Calculations on CeCm2O6 (P-3m1) with r²SCAN yield an energy of formation of -3.25 eV per atom.

Calculations on Ni<sub>20</sub>Zr<sub>6</sub>P<sub>13</sub> (P-6) with r²SCAN yield an energy of formation of -0.94 eV per atom.

With r²SCAN+rVV10, we obtain for PuU<sub>3</sub>Tl<sub>3</sub>Te<sub>8</sub> (R-3m) an energy of formation of -0.92 eV per atom.

With r²SCAN, we obtain for Ru2GeP (P21/c) an energy of formation of -0.48 eV per atom.

Calculations on C<sub>7</sub>H<sub>6</sub>ClNO (P2<sub>1</sub>/c) with r²SCAN+rVV10 yield an energy of formation of -0.07 eV per atom.

With r²SCAN+U+rVV10, we obtain for CoSrKBr<sub>5</sub> (C2/c) an energy of formation of -1.61 eV per atom.

Calculations on Co<sub>2</sub>Sc<sub>3</sub>Ge<sub>3</sub> (Cmcm) with r²SCAN yield an energy of formation of -0.73 eV per atom.

With r²SCAN, we obtain for AgRhSr<sub>2</sub>N (P4/mmm) an energy of formation of -0.54 eV per atom.

Calculations on Ba2Cu2AlF11 (P32) with r²SCAN+U yield an energy of formation of -3.30 eV per atom.

Calculations on Ga<sub>2</sub>Ni<sub>2</sub>Sr (I4/mmm) with r²SCAN yield an energy of formation of -0.40 eV per atom.

Calculations on VRb<sub>3</sub>S<sub>3</sub> (P2<sub>1</sub>/c) with r²SCAN+rVV10 yield an energy of formation of -1.36 eV per atom.

Calculations on Ba2CrThTe7 (Pnma) with r²SCAN+rVV10 yield an energy of formation of -1.30 eV per atom.

With r²SCAN+U, we obtain for HgZnCoF6 (P-31c) an energy of formation of -2.17 eV per atom.

With r²SCAN, we obtain for NiNbHfP (P2<sub>1</sub>/m) an energy of formation of -0.92 eV per atom.

Calculations on Pb<sub>6</sub>BAs<sub>5</sub>O<sub>20</sub> (P-4) with r²SCAN yield an energy of formation of -1.53 eV per atom.

With r²SCAN, we obtain for AuSc5Se4 (I4/m) an energy of formation of -1.62 eV per atom.